Computed values

ordered Ge0.5Si0.5O2 (space group Cmmm, No. 65) / rSCAN (remark: doubtful: it includes the strain energy of another functional's geometry) / formation energy per atom: -2.37 eV per atom